Calculated properties

[r2SCAN+rVV10] HoRh(100)/CaO(100) stack, lattice match 2: shortest distance across = 2.25 Å, interface dipole = 2.42 eV
[r2SCAN+rVV10] R-3m PtCoO2(01-12) on F-43m ZnSe(110): shortest distance across = 2.05 Å, interface dipole = 0.144 eV
[r2SCAN+rVV10] Ho(10-11)/YF₃(010) stack: shortest distance across = 2.22 Å, interface dipole = 0.336 eV
[r2SCAN+rVV10] KZnF₃(100)/Si(100) stack: shortest distance across = 1.92 Å, interface dipole = -1.60 eV